DFT results

BaTiAs₂O₈ in P3̄ / EV93 / computed band gap 2.96 eV
SrMg₂InGe in I4mm, neutral Mg(In) center, supercell of 25 atoms / HISS / DOS near EF (about ±0.4 eV) 0.213 states/eV per atom
Mg9InSn2 in P4/mmm, neutral H interstitial, 24-atom cell, from the pure elements / GGA-PBEsol / energy of formation 0.05 eV
Ni3C in R-3c / AM05 / DOS near EF (about ±0.4 eV) 0.638 states/eV per atom
Cs₂ThI₆ in P3̄m1 / SOGGA / average high-frequency dielectric constant 3.584 / polarization-averaged long-wavelength refractive index 1.893 / ne − no -0.049
MgO in P3m1, H substituting for O (site 4 of 6), 1 in 24 / HSE06 (remark: doubtful: the k-mesh, or the interpolation on it, may be too coarse) / computed largest energy gap near the Fermi level 5.135 eV [measured: undoped MgO (Fm-3m): band gap = 7.8 eV (direct)]
La3Ni2Si3 in Cmcm, (110) surface, 7.6 Å film / GGA-PBEsol / electron work function 3.11 eV
AuAg₁₄Bi in Amm2, neutral V(Ag) center (site 3 of 7), supercell of 32 atoms / GGA-PBEsol / DOS near EF (about ±0.4 eV) 0.302 states/eV per atom